Calculated properties

MoTi4N4 in I4/m, (001) facet, film 8.4 angstroms in thickness / DFT (PBEsol) / surface energy 1.81 J/m2
Au4Sc in I4/m / optB86b-vdW / theoretical band gap 0.00 eV
VMnFeCo in F-43m, (110) surface, 4.0 Å film / DFT (PBEsol) (remark: doubtful) / theoretical band gap 0.00 eV
Al5V4 in I4/mmm, (001) facet, film 7.1 angstroms in thickness / DFT (PBEsol) / density of states within about 0.2 eV of the Fermi level 0.803 states/eV per atom
Sc3MnC3 in Cmcm, (001) surface, 11.7 Å film / HSE06 hybrid DFT / density of states within about 0.2 eV of the Fermi level 0.316 states/eV per atom
PtReHf2 in Cmmm / HSE06 hybrid DFT / theoretical band gap 0.00 eV
CrNb5CN5 in Pm, Hf_Nb (site 2 of 5), 1 of 10 replaced / r2SCAN meta-GGA (remark: not the ground state) / lattice constant a 4.390 Å / lattice constant b 4.404 Å / lattice constant c 7.011 Å / mean distance from the doped site to its 6 nearest neighbours 2.224 Å / change in volume per atom 0.842 %
antifluorite dimagnesium germanide, Hf_Mg, 1 of 16 replaced / HSE03 (remark: doubtful: the moment doesn't fit the electron count, so bands are partly filled on this k-mesh) / theoretical widest gap near the Fermi level 0.606 eV / theoretical gap between filled and empty levels 0.000 eV / net spin moment of the cell 0.750 μB / largest spin moment on one atom 0.290 μB; vs experiment: undoped Mg2Ge (antifluorite, Fm-3m): band gap = 0.54 eV (298 K)